Computed values

* the reaction MoO2I2* + Si* → MoO2I* + SiI* on Mo(321): harmonic transition-state theory on RPBE//rev-vdW-DF2 (remark: no saddle, and the path may rise further) log10 of the forward rate constant in s⁻¹ (200 °C, per site at unit coverages) -4.9, log10 of the forward rate constant in s⁻¹ (300 °C, per site at unit coverages) -1.7, log10 of the forward rate constant in s⁻¹ (400 °C, per site at unit coverages) 0.6
* intermediate in the aqueous cleavage of the Si-O bond of Si(CH3)2(OH)-OSiH3 (a cluster model of a low-k organosilicate) by water (helped by H3PO4), 3 further explicit waters, etchant at 1 mol/L, associative path; at this point: adduct: B3LYP-D4/C-PCM Si-O distance (bond to the leaving group) 2.112 Å